Computed values

Mg3ScAg4 (space group P4/mmm, no. 123) was studied in PBEsol, where its DOS within ~0.2 eV of E_F equals 0.471 states/eV per atom.

Within MS0, CsNaH2I4 (space group I422, no. 97) is found to have an average electron effective mass of 0.40 m_0.

ordered MgSe0.5S0.5 (space group P4/nmm, no. 129) (superlattice period 4 + 4) was studied in PBEsol, where its V/N equals 18.8 Å³/atom.

Within r2SCAN+D3(BJ)-ATM, Mg2CdZnSe4 (space group Pmm2, no. 25) (remark: doubtful) is found to have a hole effective mass m_h* harmonically averaged over directions of 0.480 m_0.

LaFClI (space group R3m, no. 160) was studied in rVV10, where its bulk modulus B equals 31 GPa.

Within PET-OMAD-S (machine-learned potential), Hf3GeO8 (space group I-42m, no. 121) is found to have a V/N of 10.6 Å³/atom.

Within HSE06, CaFeMnGe2 (space group I-4m2, no. 119) is found to have a lowest ω_opt(Γ) (< 0 if imaginary) of 102.5 cm-1.

KTl2InBr4 (space group P2/m, no. 10) (-2.4% equibiaxial strain in (100), other strain components zero) was studied in optB88-vdW, where its calculated smallest valence-to-conduction band gap at the same k-point equals 1.761 eV.

Within PBEsol, TaNb2W3C3 (space group P3m1, no. 156) is found to have a ρ(300 K) of 15.7 micro-ohm cm.

YScO3 (space group Imma, no. 74) (at p = 5 GPa) was studied in PBEsol (remark: without LO-TO splitting), where its maximum zone-center phonon frequency (no LO-TO splitting) equals 725 cm-1.

Rb2KTlBr4 (space group P2/m, no. 10) was studied in LDA (remark: doubtful), where its hole effective mass m_h* harmonically averaged over directions equals 1.074 m_0.

AgBGeO4 (space group I-4, no. 82) was studied in MACE-MPA-0+D3(BJ) (machine-learned potential), where its G_Hill equals 32.00 GPa, its VRH Young's modulus equals 87.87 GPa, its elastic constant C11 equals 182.7 GPa, its elastic constant C12 equals 84.28 GPa, its elastic constant C13 equals 94.14 GPa and its elastic constant C33 equals 135.7 GPa.

Within MS-B86bl, Au2AgZn (space group P4/mmm) is found to have a DOS within ~0.2 eV of E_F of 0.270 states/eV per atom and an avg. Fermi velocity v_F of 11.86 10⁵ m/s.

Within LDA, RuRh2Ag (space group P3m1) (on the lattice of RuCo2Ag) is found to have a DOS within ~0.2 eV of E_F of 1.221 states/eV per atom and an avg. Fermi velocity v_F of 3.318 10⁵ m/s.

Within r2SCAN+D3(BJ), Zr3Te2 (space group I4/mmm, no. 139) is found to have an a-axis length of 3.745 Å, a lattice parameter c of 18.14 Å, a density of 6.903 g cm⁻³, a mean NN distance of 2.947 Å and a mean separation ⟨d⟩ between zirconium and its 10 closest neighbors of 3.171 Å.

Within HSE06, CdIn2SiO6 (space group R3, no. 146) (+0.75% biaxial strain parallel to (0001)) is found to have a calculated smallest valence-to-conduction band gap at the same k-point of 3.187 eV.